Computed values

At the r²SCAN level, Sn2CuAuAg7 in Cm (remark: doubtful: the cell and its end members may not have kept one structure) shows an E_mix (ref. Au8CuSn2 and Ag8CuSn2, both C2/m) of -8.535 meV/atom.